KScHf2O6 [Amm2] by r²SCAN -> calculated bandgap 3.92 eV
ordered Zr0.25Ti0.75O2 [P3m1] by GGA-PBE -> E_form -3.09 eV/atom
Sn4SSe3 [P4/mmm] by PET-OMat-S (machine-learned potential) -> cell volume per atom 27.1 A^3/atom
intermetallic NbW6 [C2/m], (001)-plane biaxial strain: +2% by GGA-PBE -> cell volume per atom 16.8 A^3/atom